DFT results

- InLa$_{2}$Sr [P4/mmm]: DFT-HSE06 ΔE$_{f}$ -0.19 eV per atom
- FeNb$_{5}$ [Cmmm]: DFT-PBEsol lowest zone-centre optic mode frequency (negative when imaginary) 153.7 1/cm